With DFT (r2SCAN), we obtain for K2AuP in Cmcm a binding energy of a hydrogen-like donor of 52.5 meV, an orbital radius of a hydrogen-like donor of 12.4 Å and a static permittivity that screens a point charge of 11.4.

With DFT (r2SCAN), we obtain for BaGe7N10 in Pc, monoclinic a binding energy of a hydrogen-like donor of 18.8 meV, an orbital radius of a hydrogen-like donor of 23.1 Å and a static permittivity that screens a point charge of 17.0.

With DFT (r2SCAN), we obtain for CsLi2P in Pmmn a binding energy of a hydrogen-like donor of 38.0 meV, an orbital radius of a hydrogen-like donor of 15.9 Å and a static permittivity that screens a point charge of 12.3.

With DFT (r2SCAN), we obtain for MgGeO3 in Pbca a binding energy of a hydrogen-like donor of 119.4 meV, an orbital radius of a hydrogen-like donor of 7.9 Å and a static permittivity that screens a point charge of 7.8.

With DFT (r2SCAN), we obtain for Li2Rb2SiO4 in P-1, triclinic a binding energy of a hydrogen-like donor of 166.81 meV, an orbital radius of a hydrogen-like donor of 6.0 Å and a static permittivity that screens a point charge of 8.1.

With DFT (r2SCAN), we obtain for ZnNa2SiS4 in I-4, tetragonal a binding energy of a hydrogen-like donor of 78.8 meV, an orbital radius of a hydrogen-like donor of 11.4 Å and a static permittivity that screens a point charge of 8.2.

With DFT (r2SCAN), we obtain for Zr3Ca2O8 in C2/m, monoclinic a binding energy of a hydrogen-like donor of 129.9 meV, an orbital radius of a hydrogen-like donor of 3.75 Å and a static permittivity that screens a point charge of 15.9.

With r2SCAN+rVV10, we obtain for ordered MgSe0.5S0.5 in R-3m, rhombohedral a binding energy of a hydrogen-like donor of 23.8 meV, an orbital radius of a hydrogen-like donor of 19.5 Å and a static permittivity that screens a point charge of 15.3.